Simulation summary

crystal	symmetry	functional	density [g/cc]	energy of cohesion [eV per atom]	total DOS at the Fermi energy [per eV per atom]	lab value
silicon diarsenide (SiAs₂)	#143	r²SCAN+rVV10	4.37	3.64	0.123	SiAs2 (Pbam): density 4.3 g/cm³